{"compound": "Ba2SrIn2Bi4", "space_group": "C2/m", "method": "r2SCAN+rVV10", "minimum In–Bi interatomic distance [angstrom]": 2.98, "minimum Sr–Bi interatomic distance [angstrom]": 3.39, "minimum Ba–Bi interatomic distance [angstrom]": 3.68}